According to r²SCAN, the neutral magnesium vacancy (V_{Mg}) (5-fold site) in ordered Mg0.625Hg0.375 (No. 193) (32-site supercell) has a D(E) averaged from about 0.4 eV below to about 0.4 eV above EF of 0.317 states/eV per atom.
At the PBE level, Bi substituting for Ge (site 1 of 3) in Si3Ge3N8 (Pm) (1 in 6) (remark: doubtful) shows a net spin magnetisation per cell of 0.499 μB and a highest spin magnetic moment among all atomic sites of 0.072 μB.
According to PBEsol, ordered Hf0.25Zr0.5Ti0.25O2 (No. 82) has a mean atomic volume of 10.8 Å³/atom.
According to LDA, PtPdNi2Si2 (P3m1) has an a of 3.853 angstrom, a lattice parameter c of 5.970 angstrom, a crystal density of 10.28 g cm⁻³, a mean nearest-neighbour distance of 2.301 angstrom and a shortest interatomic contact of 2.194 angstrom.
At the PET-OMAD-S+D3(BJ) (machine-learned potential) level, a two-dimensional crystal of ordered GaSe0.5S0.5 (No. 156) (3-layer) shows a cleaving energy of 0.48 J/m2.
At the r²SCAN level, the neutral oxygen vacancy (V_{O}) (site 1 of 2) in barium dioxide (BaO2) (No. 62) (24-site supercell) shows a mean radial displacement of the defect's first coordination shell (positive outward) of -1.107 angstrom and a maximum change in position of a host atom of 1.123 angstrom.
According to MACE-MPA-0 (machine-learned potential), Te substituting for Cl in Rb2ClI (P4/mmm) (1 in 8) has a ΔE_sub of 2.78 eV.
According to PBEsol, the neutral silicon vacancy (V_{Si}) (site 2 of 2) in α-trisilicon tetranitride (No. 159) (28-site supercell) (remark: doubtful) has a highest spin magnetic moment among all atomic sites of 0.318 μB.